Computed values

With rev-vdW-DF2, we obtain for the MoCl5* + Al* → MoCl4* + AlCl* step on the (321) surface of Mo (remark: this method puts whole depositions too far uphill) a ΔE_rxn (species adsorbed separately) of -0.69 eV.
Calculations on the gas-phase reaction MgCl(hmds) → MgCl + hmds (hmds: bis(trimethylsilyl)amido) with a collision-limit estimate on ωB97M-V//PBE0-D3(BJ) (remark: not checked against measurements) yield a log10(k∞,max/s⁻¹) at 200 °C of -25.6, a log10(k∞,max/s⁻¹) at 300 °C of -17.9 and a log10(k∞,max/s⁻¹) at 400 °C of -12.5.
With r²SCAN+rVV10, we obtain for an N atom (bonded to 2 C and Hf, and to Al of the surface; one of 2 alike) of intact adsorbed Hf(NMe2)4 on bare Al(111) (coverage 0.91 per nm²) a minimum N–C bond length of 1.47 Å, a d_max(N–C) of 1.48 Å, a d_N-Hf of 2.35 Å, a nitrogen–aluminum bond distance to the surface of 1.98 Å and a perpendicular height above the outermost heavy atom of the adsorbate-free substrate of 2.5 Å.
Calculations on Al_2 cluster on monolayer MoS2 (lowest form found, unreacted with the surface) with HSE06+D3(BJ)//r²SCAN+rVV10 (remark: the same calculation in r2SCAN+rVV10 missed its lab check) yield an E_bind per atom, free-atom reference (positive = stable) of 1.77 eV.
Calculations on V_Ca–V_Si complex in CaSi [Cmcm, orthorhombic] with DFT-r2SCAN (remark: not checked against measurements; uses lower magnetic states in which it wasn't relaxed) yield an Eb (Si vacancy and Ca vacancy, positive = bound) of 0.68 eV.
Calculations on the gas-phase reaction La(iPr)3 → LaH(iPr)2 + propene with transition-state theory on r²SCAN-D4//PBE0-D3(BJ) (remark: not checked against measurements; the saddle lies below the separated products) yield a lg(k∞/s⁻¹) at T = 200 °C of 5.8, a lg(k∞/s⁻¹) at T = 300 °C of 7.2 and a lg(k∞/s⁻¹) at T = 400 °C of 8.1.
With HSE06 on r²SCAN geometries, we obtain for an O atom (bonded to 1 In, 1 Ga and 1 Zn; 3.42 Å from the defect) at interstitial H (charge +1; as a hydroxyl; nearest metals Zn at 2.5 Å, Zn at 2.7 Å, Ga at 2.8 Å, In at 2.8 Å and In at 2.9 Å) in non-crystalline In–Ga–Zn oxide with [In]:[Ga]:[Zn] = 2:2:1 (remark: such values missed their lab check; a learned potential made the glass) a NQCC C_Q for ¹⁷O of 4.72 MHz.
With vdW-DF2, we obtain for Hf(OMe)4 adsorbed on TiN(111), with a full layer of NH in the places of the next N (coverage 1.08 per nm², intact) (remark: an idealized termination) a minimum Hf-N distance between adsorbate Hf and surface N of 2.25 Å.
Calculations on a vacancy of Si in alpha-quartz SiO2 [P3221] (net spin 0 μB at charge 0 and 1 μB at charge -1, in a metastable form at charge -1) with HISS (remark: one charge is never the lowest (negative U)) yield a mass-weighted atomic displacement between the relaxed 0 and -1 charge states of 8.14 amu^½ Å and a largest atomic displacement between the 0 and -1 charge states of 1.32 Å.
With a collision-limit estimate on CCSD(T)//PBE0-D3(BJ), we obtain for the gas-phase reaction MgCp(iPr) → MgCp + iPr (remark: not checked against measurements) a log10(k∞,max/s⁻¹) at 200 °C of -6.3, a log10(k∞,max/s⁻¹) at 300 °C of -2.0 and a log10(k∞,max/s⁻¹) at 400 °C of 1.0.
With HSE06 on r²SCAN geometries, we obtain for an O atom (bonded to 1 Ga and 3 Zn; 3.64 Å from the defect) at an O vacancy (charge +2; the missing O was bonded to 1 Ga and 3 Zn; nearest metals Zn at 2.2 Å, Zn at 2.4 Å, Ga at 2.4 Å, Zn at 2.6 Å and Ga at 3.1 Å) in non-crystalline In–Ga–Zn oxide with [In]:[Ga]:[Zn] = 1:1:4 (remark: such values missed their lab check; a learned potential made the glass) a NQCC C_Q for ¹⁷O of 1.77 MHz.
Calculations on an isolated pair of neutral Ne and Zn atoms (lowest electronic state found, positive if the Zn end is positive) with scalar-relativistic r²SCAN yield a dipole at 1.6 Å internuclear separation of -3.03 D, a dipole at 1.8 Å internuclear separation of -2.38 D, a dipole at 2 Å internuclear separation of -1.78 D, a dipole at 2.2 Å internuclear separation of -1.28 D, a dipole at 2.4 Å internuclear separation of -0.89 D and a dipole at 2.6 Å internuclear separation of -0.60 D.
Calculations on a Pca2_1 HfO2 (110) slab in vacuum (8 cation layers) (polar axis c, with 1 HCl taken up on each face per 36 Å² cell) with PBEsol on r²SCAN+rVV10 geometries (remark: not checked against measurements) yield a surface formation energy (mean of both faces, relative to the crystal and free HCl at 0 K) of 0.56 J m⁻², an energy measured from the monoclinic (P21/c) bulk and a reservoir of free HCl at 0 K of 220.6 meV per cation, an E(parent bulk) − E(monoclinic P21/c bulk) of 60.0 meV per cation and an adsorption energy per HCl relative to the bare film (negative if favorable) of -2.546 eV.
With r²SCAN+rVV10, we obtain for adsorbed F2 on unpassivated Ge(100) with a p(2×2) buckled-dimer reconstruction (coverage 0.78 per nm², reacted: split into 2 × F (on Ge), 1 F-F bond opened) (remark: this method missed its lab check) an energy change on reactive adsorption of the gas-phase molecule (negative if exothermic) of -7.62 eV.
With r²SCAN+rVV10, we obtain for tetragonal (P42/nmc) HfO2 with Pb on 3.12% of the cation sites and compensating vacancies on 1.56% of the O sites (stress-free, one quasi-random Hf31PbO63 cell) (remark: the tetragonal cell is distorted, and is tetragonal only on average) a mean Bader net atomic charge on lead of 1.40 e, a mean Bader net atomic charge on hafnium of 2.73 e and a mean Bader net atomic charge on oxygen of -1.37 e.
With r²SCAN+rVV10, we obtain for ZrCl4 adsorbed on bare Co(0001) (coverage 1.19 per nm², intact) (remark: this method missed its lab check) an E_ads (negative for stable adsorption) of -2.49 eV.